Within r2SCAN on HSE06 geometries, C on O's site next to Ga on Al's site in alpha-Al2O3 in R-3c (charge 0, spin 1, about C1 symmetry, nucleus: Al with 5 O at 1.82 to 2.05 Å and 1 C at 2.13 Å, 2.13 Å from the atom with the most spin) (remark: the isotropic part lacks core polarization) is found to have an isotropic hyperfine parameter a for ²⁷Al of 30.3 MHz and a ²⁷Al dipolar hyperfine coupling b (A_∥ = a_iso + 2b) of 6.07 MHz.